Computed values

HfZrO4 (space group No. 7), defect pair of a F dopant on an O site and an Y dopant on a Hf site, polar orthorhombic phase, Hf and Zr in alternate (001) planes, charge +1, spin 1/2, on the O site with 2 Hf and 1 Zr at a mean 2.11 Å, about C1 symmetry, nucleus: F with 1 Y at 2.20 Å, 1 Zr at 2.21 Å, 1 Hf at 2.23 Å and 1 O at 2.41 Å, part of the defect, 3.17 Å from the atom with the most spin by HSE (remark: a lower, rearranged state exists; in a test radical the isotropic part was over 25% off the all-electron value) => smallest-magnitude ¹⁹F HFC tensor principal component 1.76 MHz, ¹⁹F hyperfine A-tensor eigenvalue with the second-largest absolute value -1.87 MHz, principal fluorine-19 hyperfine coupling of greatest magnitude -3.01 MHz, core-electron contribution A_1c to the ¹⁹F Fermi contact term 0.04 MHz